[HSE06] interstitial O near the a-Al2O3/a-In3GaZn2O8 interface, 1.4 Å into the amorphous Al2O3 from interface 2, bonded to 1 Al + 2 O at charge +2, bonded to 3 Al + 1 In at charge -2 (remark: one site in one model; a metastable level; includes a wider rearrangement of the stack; this method missed its lab check): transition level above valence band of amorphous In3GaZn2O8 (-1/-2) = 1.22 eV, transition level below conduction band of amorphous In3GaZn2O8 (-1/-2) = 1.04 eV, transition level above valence band of amorphous Al2O3 (-1/-2) = 1.66 eV, transition level below conduction band of amorphous Al2O3 (-1/-2) = 3.78 eV
[r²SCAN] Ga replacing Hf near the interface of an amorphous HfO2 layer on amorphous In3GaZn2O8, 0.1 Å into the amorphous In3GaZn2O8 from interface 1, at a site bonded to 6 O (remark: one site in one model; the glass itself may hold the carrier; involves a charge at which the stack's own anions bond to each other; the same calculation in HSE06 missed its lab check): transition level above valence band of amorphous In3GaZn2O8 (+1/-1) = 0.37 eV